Simulation summary

VS2, sheet, on the lattice of TaS2 by GGA-PBE (remark: without LO-TO splitting) -> ω_max(Γ) 382 1/cm